DFT results

[DFT (r2SCAN)] HfTaW₂C₄ in C2/m, #12: shortest distance from W to its first shell of neighbours = 2.150 Å, longest distance from W to its first shell of neighbours = 2.354 Å
[DFT (r2SCAN)] Sr2LaWO6 in C2/m: shortest distance from W to its first shell of neighbours = 1.968 Å, longest distance from W to its first shell of neighbours = 1.978 Å
[DFT (r2SCAN)] V₉MoW in Cm, #8: shortest distance from W to its first shell of neighbours = 2.544 Å, longest distance from W to its first shell of neighbours = 3.062 Å
[DFT (r2SCAN)] Sr₂W₃O₈ in C2/m, #12: shortest distance from W to its first shell of neighbours = 2.019 Å, longest distance from W to its first shell of neighbours = 2.140 Å
[DFT (r2SCAN)] Ta₇W in C2/m, #12: shortest distance from W to its first shell of neighbours = 2.785 Å, longest distance from W to its first shell of neighbours = 2.825 Å
[r2SCAN+D3(BJ)] W₄Te₇S in Pm, #6: shortest distance from W to its first shell of neighbours = 2.511 Å, longest distance from W to its first shell of neighbours = 2.909 Å
[hybrid DFT (HSE06)] Mg₃WN₄ in C2/m, #12: shortest distance from W to its first shell of neighbours = 1.866 Å, longest distance from W to its first shell of neighbours = 1.889 Å
[DFT (r2SCAN)] W₄BC in P2/c, #13: shortest distance from W to its first shell of neighbours = 2.105 Å, longest distance from W to its first shell of neighbours = 2.165 Å